{"compound": "ZnNa2SiS2Se2", "space_group": "Fmm2, #42", "system": "+2.4% biaxial strain parallel to (010)", "method": "GGA-PBEsol", "static permittivity": 8}